Computed values

When K2NiF4-type Ca₂SiO₄ is calculated with DFT (r2SCAN), the conduction-band Fröhlich electron–phonon coupling constant is 2.23, the polaron binding energy for electrons is 194 meV, the e⁻ polaron eff. mass is 0.98 m_e and the mean polar LO phonon energy is 84 meV. We ran DFT (r2SCAN) on Ag2 Ca1 O4 (#88) and found that its conduction-band Fröhlich electron–phonon coupling constant is 1.19, its polaron binding energy for electrons is 58 meV, its e⁻ polaron eff. mass is 2.4 m_e, its dimensionless Fröhlich hole–phonon coupling constant is 1.95, its polaronic binding energy of a hole is 97 meV and its hole-polaron mass m_pol is 6.0 m_e.